Simulation summary

tetragonal SrPt<sub>2</sub>GeSi in P4/nmm, no. 129 by r2SCAN meta-GGA => incompressibility 112 GPa
C16H10S2 in P-1 by r2SCAN+rVV10 => incompressibility 11 GPa
tetragonal Nb<sub>6</sub>VRh in I4/mmm, no. 139 by r2SCAN meta-GGA => incompressibility 183 GPa
Ba3W2O9 in R-3m by r2SCAN meta-GGA => incompressibility 109 GPa
Li2Al2SeS3 in C2 by r2SCAN meta-GGA => incompressibility 47 GPa
orthorhombic K<sub>2</sub>Cu<sub>5</sub>Te<sub>5</sub> in Cmcm, no. 63 by r2SCAN+rVV10 => incompressibility 31 GPa
cubic ZrTa<sub>3</sub>C<sub>4</sub> in Pm-3m, no. 221 by r2SCAN meta-GGA => incompressibility 311 GPa
orthorhombic MgPt<sub>5</sub> in Cmmm, no. 65 by r2SCAN meta-GGA => incompressibility 226 GPa
monoclinic Ti<sub>2</sub>Pt<sub>3</sub>Zn in C2/m, no. 12 by r2SCAN meta-GGA => incompressibility 210 GPa
Al3BC3 in P63/mmc by r2SCAN meta-GGA => incompressibility 159 GPa; vs experiment: Al3BC3 (phase not stated): bulk modulus = 123 GPa (ceramic)
tetragonal Ta<sub>2</sub>Co<sub>2</sub>Ir in P4/mbm, no. 127 by r2SCAN meta-GGA => incompressibility 260 GPa
hexagonal Mg<sub>2</sub>PtGa<sub>3</sub> in P6<sub>3</sub>/mmc, no. 194 by r2SCAN meta-GGA => incompressibility 101 GPa